Calculated properties

crystal, case, theory, iron–iodine distance [Å], shortest central atom–ligand distance d(Fe–C) [Å], max. central atom-ligand distance d(Fe-C) [Å], C-Fe-C bond angle (min.) [deg], maximum C-Fe-C angle [deg], smallest C–Fe–I bond angle [deg]
gaseous FeI(CO)4⁻, "singlet, anion of: tetracarbonyliodoiron", ωB97X-D3(BJ), 2.641, 1.745, 1.791, 93, 120, 87